{"compound": "AgF2", "space_group": "I4/mcm", "method": "vdW-DF-cx", "formation energy [eV per atom]": -1.16, "observed": "AgF2 (Pbca): formation enthalpy -1.22 eV/atom (298.15 K)"}
{"compound": "rhombohedral Ir4Bi3SbSe4", "space_group": "#146", "method": "DFT (r2SCAN)", "volume [Å³ per atom]": 21.0}
{"compound": "Mg2Ag3In", "space_group": "Cmmm", "system": "neutral H interstitial, 36-atom cell, from the pure elements", "method": "DFT (r2SCAN)", "formation energy [eV]": 0.58}
{"compound": "tetragonal Bi2O2ClBr", "space_group": "#99", "system": "Hf_Bi (site 2 of 2), 1/8 substitution", "method": "rev-vdW-DF2", "substitution energy [eV]": -3.29}
{"compound": "PdNiSn", "system": "(010) film, about 9 Å thick (on the ordered crystal's own axes), with Au for the outermost Pd", "method": "DFT (r2SCAN)", "density of states within about 0.2 eV of the Fermi level [states/eV per atom]": 0.445}
{"compound": "monoclinic CoCuAl", "space_group": "#11", "system": "Cu_Co⁰, 24-atom host supercell", "method": "DFT-PBEsol", "density of states within about 0.4 eV of the Fermi level [states/eV per atom]": 0.716, "spin polarisation near the Fermi level [%]": -48.42, "net spin moment of the cell [μB]": 8.78, "largest spin moment on one atom [μB]": 1.385}
{"compound": "tetragonal VNi6Si", "space_group": "#123", "system": "Pt_Ni (next to 8 Ni and 4 Si), x_Pt = 4.17%", "method": "r2SCAN+rVV10", "remark": "doubtful: the average over energy may be far from the value at the Fermi level itself, and can even change the other way", "density of states within about 0.4 eV of the Fermi level [states/eV per atom]": 0.780}
{"compound": "(10-10) rhombohedral BaPd2Au surface", "space_group": "#166", "system": "8.0 Å slab", "method": "HISS", "remark": "doubtful: it includes the strain energy of another functional's geometry", "surface energy [J/m²]": 0.93}
{"compound": "(001) monoclinic Ba2Ag2S2Se surface", "space_group": "#12", "system": "17.8 Å slab", "method": "BLYP", "calculated band gap [eV]": 1.17}
{"compound": "orthorhombic W2MoVO8", "space_group": "#65", "method": "DFT (r2SCAN)", "volume [Å³ per atom]": 11.0}
{"compound": "orthorhombic Ca5InGa2", "space_group": "#69", "method": "DFT (r2SCAN)", "density of states within about 0.4 eV of the Fermi level [states/eV per atom]": 0.712}
{"compound": "cubic MgSc3N", "space_group": "#221", "method": "hybrid DFT (HSE06)", "density of states within about 0.4 eV of the Fermi level [states/eV per atom]": 0.537}
{"compound": "(100) tetragonal MgVGe surface", "space_group": "#129", "system": "3.8 Å slab", "method": "MACE-MPA-0 (machine-learned potential)", "surface energy [J/m²]": 1.28}
{"compound": "orthorhombic Cd2SSe", "space_group": "#25", "method": "hybrid DFT (HSE06)", "calculated widest gap near the Fermi level [eV]": 1.636, "calculated gap between filled and empty levels [eV]": 1.636}
{"compound": "rhombohedral SrMgPdZn", "space_group": "#160", "system": "Va_Mg⁰, 32-atom host supercell", "method": "DFT-PBEsol", "density of states within about 0.4 eV of the Fermi level [states/eV per atom]": 0.465}
{"compound": "orthorhombic PdAu5In2", "space_group": "#55", "system": "Va_Pd⁰, 32-atom host supercell", "method": "hybrid DFT (HSE06)", "density of states within about 0.4 eV of the Fermi level [states/eV per atom]": 0.284}
{"compound": "Ge3N4", "system": "(0001) film, about 8 Å thick", "method": "hybrid DFT (HSE06)", "electron affinity [eV]": 4.77}
{"compound": "orthorhombic CdZn4Se3Te2", "space_group": "#44", "method": "DFT-PBEsol", "formation energy [eV per atom]": -0.52}
{"compound": "monoclinic Sb4S2SeTe3", "space_group": "#8", "system": "two-dimensional crystal, N = 2 layers", "method": "rVV10", "remark": "doubtful", "electron affinity [eV]": 5.91}
{"compound": "monoclinic Ca2AlGaAs2O2", "space_group": "#8", "method": "DFT (r2SCAN)", "hole mass (harmonic mean over directions) [m_e]": 0.288, "energy of mixing from CaAlAsO and CaGaAsO in the P63mc structure [meV/atom]": 1.082}
{"compound": "tetragonal La4Bi3Te", "space_group": "#139", "method": "DFT-PBEsol", "formation energy [eV per atom]": -1.22}
{"compound": "monoclinic Bi2YInO6", "space_group": "#7", "method": "WC", "calculated band gap [eV]": 2.96}
{"compound": "tetragonal Nb2VO6", "space_group": "#136", "method": "PBEsol+U", "remark": "not the ground state", "density of states within about 0.4 eV of the Fermi level [states/eV per atom]": 0.182, "spin polarisation near the Fermi level [%]": 61.78, "largest spin moment on one atom [μB]": 2.456}
{"compound": "Nb2Au", "system": "(100) film, about 8 Å thick, with Ta for the outermost Nb", "method": "TM", "work function [eV]": 3.91}